Calculated properties

At the GGA-PBEsol level, a neutral hydrogen interstitial defect (H_i) in B20 chromium monosilicide (32-atom cell) (remark: doubtful) shows a net spin magnetic moment per cell of 0.003 μ_B and a spin polarization near the Fermi level of 2.78 %.